Computed values

crystal & space group & case & functional & ΔH$_{f}$ [eV atom⁻¹] & measured \\
\hline
TiTaBO$_{6}$ & P$\bar{4}$2$_{1}$m & - & r2SCAN & -2.80 & - \\
V$_{2}$NiCu & Ama2 & - & r2SCAN & 0.02 & - \\
AgPdNbO$_{4}$ & Pca2$_{1}$ & - & r2SCAN & -1.62 & - \\
AlTi2N3 & P-3m1 & - & r2SCAN & -1.73 & - \\
WRh$_{3}$As$_{5}$ & P2$_{1}$/c & - & r2SCAN+rVV10 & -0.39 & - \\
Al$_{3}$NbO$_{6}$ & P2$_{1}$/m & - & r2SCAN & -3.07 & - \\
Fe$_{2}$Co$_{3}$Sn & P4/nmm & - & r2SCAN & -0.09 & - \\
MnAuNbS4 & P-3m1 & - & r2SCAN+rVV10 & -0.87 & - \\
FeNbO$_{2}$F$_{4}$ & Pc & - & r2SCAN+U+rVV10 & -2.86 & - \\
ZrZnBi$_{2}$ & I4/mmm & - & r2SCAN+rVV10 & -0.19 & - \\
GaReI$_{6}$ & P$\bar{1}$ & - & r2SCAN+rVV10 & -0.27 & - \\
Ni7Ge & Fm-3m & - & r2SCAN & -0.10 & - \\
HfMo3O6 & P21/c & - & r2SCAN & -2.27 & - \\
W$_{2}$O$_{5}$I$_{2}$ & C2/c & - & r2SCANh & -1.73 & - \\
magnesium difluoride & P$\bar{6}$m2 & - & r2SCAN & -3.61 & MgF2 (sellaite, P42/mnm): formation enthalpy -1124.2 kJ/mol (298 K) \\
LaGa$_{3}$O$_{6}$ & P4$_{2}$/nmc & nonmagnetic calculation & r2SCAN+U & -2.54 & - \\
TiCrB2 & Pmc21 & - & r2SCAN & -0.71 & - \\
FeCoAl$_{4}$ & F222 & - & r2SCAN & -0.26 & - \\
Ti$_{2}$Fe$_{2}$GaC$_{3}$ & P6$_{3}$/mmc & - & r2SCAN & -0.43 & - \\
ordered Ba$_{0.6}$Ca$_{0.4}$O & P3 & - & r2SCAN & -2.89 & - \\
AuRhGe$_{2}$S$_{6}$ & Pc & - & r2SCAN+rVV10 & -0.39 & - \\
V$_{2}$FeIr & Ama2 & - & r2SCAN & -0.37 & - \\
Co$_{2}$Zr$_{2}$TaN$_{5}$ & Cm & - & r2SCAN & -1.09 & - \\
Ba$_{2}$FeNi$_{2}$N$_{2}$ & Cmce & - & r2SCAN & -0.47 & - \\